First-principles data

Compound & Space group & Case & Functional & Remark & Result \\
\hline
GaInMg$_2$ & P4/mmm & Zn substitutional on In, with 25% zinc & MS2 & - & density of states within about 0.4 eV of the Fermi level 0.343 states/eV per atom \\
potassium silver carbonate (KAgCO$_3$) & Ibca & F substitutional on O (4-fold site), 1/12 substitution & DFT (PBEsol) & doubtful: the moment doesn't fit the electron count, so bands are partly filled on this k-mesh & net spin moment of the cell 0.646 μB; largest spin moment on one atom 0.054 μB \\
AlGa$_2$In$_4$P$_7$ & Cm & neutral Al-on-P antisite (site 3 of 7), simulation box of 42 atoms & MS1 & doubtful: the moment doesn't fit the electron count, so bands are partly filled on this k-mesh & net spin moment of the cell 1.014 μB; largest spin moment on one atom 0.090 μB \\
Pd$_3$V$_2$ & I4/mmm & (110) surface plane, 7.6-Å-thick slab & r2SCAN meta-GGA & doubtful & spin polarisation near the Fermi level -1.06 %; largest spin moment on one atom 2.217 μB \\
CrMoWC$_3$ & P3m1 & (11$\bar{2}$0) surface plane, 5.7-Å-thick slab & r2SCAN meta-GGA & - & surface energy 3.57 J/m² \\
RbCs$_3$Br$_4$F$_4$ & Amm2 & - & r2SCAN+D4 & - & formation energy -2.06 eV per atom \\
Cu$_2$B$_2$SSe$_3$ & C2 & Ag substitutional on Cu, 1/8 substitution & r2SCAN+D4 & - & substitution energy 0.70 eV \\
Cr$_2$ZnBaO$_8$ & R$\bar{3}$ & neutral Zn vacancy defect, 48-atom supercell, elemental reference states & DFT (PBEsol) & - & formation energy 6.73 eV \\
NpLi$_3$O$_4$ & Fmmm & Mg substitutional on Li (site 1 of 3), 1/12 substitution & LDA+U & - & calculated widest gap near the Fermi level 1.716 eV; calculated gap between filled and empty levels 1.716 eV \\
HgCu$_2$SiS$_3$Se & Cm & - & MS0 & - & hole mass (harmonic mean over directions) 0.449 m_e \\
MgMnZn6 & Amm2 & (010) surface, 12.4 Å film & r2SCAN meta-GGA & - & density of states within about 0.2 eV of the Fermi level 0.392 states/eV per atom; spin polarisation near the Fermi level -29.05 %; largest spin moment on one atom 3.536 μB \\
CrInO$_3$ & Pnma & (001) surface plane, 5.2-Å-thick slab & LDA+U & not the ground state & electron affinity 4.96 eV \\
SrAg2Te2 & I4/mmm & (100) surface, 6.3 Å film & DFT-LDA & - & surface energy 0.91 J/m² \\
AcSCl & F-43m & (110) surface, 12.3 Å film & DFT (PBEsol) & - & ionization energy 4.95 eV \\
Al$_7$CuPt$_4$ & R3m & neutral O in an interstitial position, simulation box of 48 atoms & BEEF-vdW & - & density of states within about 0.4 eV of the Fermi level 0.380 states/eV per atom \\
Zn$_6$Ag$_3$Au$_2$ & - & (001)-oriented film, thickness t ≈ 10 Å (ordered-cell indices) & HSE06 hybrid DFT & - & work function 4.48 eV \\